Computed values

We ran r2SCAN meta-GGA on a Ga atom (bonded to 4 O and 1 H; to 4 O without the defect; 1.80 Å from the defect) at an O vacancy with two H 4.0 and 5.8 Å away (charge +2; as one H on metal and a hydroxyl; the missing O was bonded to 3 Ga; the metals nearest to the vacant site are Ga at 2.1 Å, Ga at 2.2 Å, Ga at 2.6 Å, Ga at 2.8 Å and Ga at 3.0 Å) in amorphous oxide of In and Ga in the atomic ratio 1:5 (remark: such values missed their lab check; a learned potential made the glass; includes a lasting rearrangement of the glass) and found that its quadrupole coupling C_Q of ⁷¹Ga is -16.9 MHz and its field-gradient asymmetry η is 0.87.